NaAgGaAlO4 in P21
functional: r²SCAN+rVV10
volume: 13 Å³/atom